DFT results

PtTaTe4 (No. 12) by PBE+D3(BJ) -> enthalpy of formation -0.20 eV per atom